crystal	system	functional	remark	log10 of the reactive sticking coefficient at 300 °C, neglecting site blocking by the layer
dissociation of adsorbed SiHCl₃ into SiCl₃* and H* on Si-terminated NbSi₂(10-12) bearing 3.9 CH₃O per nm²	supercell area of 1.53 nm²	harmonic transition-state theory on optB88-vdW//rev-vdW-DF2	the same calculation in rev-vdW-DF2 missed its lab check on clean surfaces' barriers; the saddle is mainly another motion than the bond's breaking; may be too fast, as any rise to the separated fragments isn't counted	-0.7
the reaction CH3OH* → CH2OH* + H* on Rh(211) precovered with 1.7 (MeCp) per nm²	1.78 nm² cell	harmonic transition-state theory on RPBE//rev-vdW-DF2	the layer has a lower arrangement that the search missed; any barrier to entering the layer is left out	-8.7
loss of one H atom from adsorbed H₂O to the Ru(10-15) surface, leaving OH* and H*, at a C₂H₅ precoverage of 5.9 per nm²	supercell area of 1.35 nm²	harmonic transition-state theory on r²SCAN+rVV10//rev-vdW-DF2	the same calculation in rev-vdW-DF2 missed its lab check on clean surfaces' barriers; the layer has a lower arrangement that the search missed; the search may have missed a lower arrangement of the layer; any barrier to entering the layer is left out	-3.0
the reaction Rh(CH2CHCH2)(CO)2* → Rh(CH2CHCH2)(CO)* + CO* on Al/Rh-terminated RhAl(110) precovered with 4.0 C2H5 per nm²	1.01 nm² cell	harmonic transition-state theory on r²SCAN+rVV10//rev-vdW-DF2	the same calculation in rev-vdW-DF2 missed its lab check on clean surfaces' barriers; may be too fast, as any rise to the separated fragments isn't counted	0.0
loss of one H atom from adsorbed SiH(CH₃)₃ to the Mo(110) surface, leaving Si(CH₃)₃* and H*, at a N(CH₃)₂ precoverage of 4.5 per nm²	supercell area of 1.12 nm²	harmonic transition-state theory on RPBE//rev-vdW-DF2	the layer rearranges into a higher form than its reference, and a lower one may exist; may be too fast, as any rise to the separated fragments isn't counted	-31.5
the reaction Cu(dmap)2* → Cu(dmap)* + dmap* on Al-terminated θ-CuAl2(001) precovered with 2.7 C2H5 per nm²	1.83 nm² cell, dmap: 1-dimethylamino-2-propoxide	harmonic transition-state theory on r²SCAN+rVV10//rev-vdW-DF2	the same calculation in rev-vdW-DF2 missed its lab check on clean surfaces' barriers; the saddle has no imaginary mode on a rigid slab; the surface itself rearranges; may be too fast, as any rise to the separated fragments isn't counted	0.0
elementary step SiH₃N(CH₃)₂* → SiH₂N(CH₃)₂* + H* on the Si termination of TaSi₂(10-12) at 7.9 nm⁻² Cl precoverage	supercell area of 1.53 nm²	harmonic transition-state theory on r²SCAN+rVV10//rev-vdW-DF2	the same calculation in rev-vdW-DF2 missed its lab check on clean surfaces' barriers; the layer has a lower arrangement that the search missed; the surface itself rearranges; the layer rearranges into a higher form than its reference, and a lower one may exist; may include a further rebuilding of the surface; any barrier to entering the layer is left out; may be too fast, as any rise to the separated fragments isn't counted	-2.3
loss of one H atom from adsorbed (CH₃)₃CNH₂ to the Ir(111) surface, leaving CH₃C(CH₂)(CH₃)NH₂* and H*, at a CH₂CHCH₂ precoverage of 2.9 per nm²	supercell area of 1.03 nm²	harmonic transition-state theory on r²SCAN+rVV10//rev-vdW-DF2	the same calculation in rev-vdW-DF2 missed its lab check on clean surfaces' barriers; any barrier to entering the layer is left out; may be too fast, as any rise to the separated fragments isn't counted	-0.1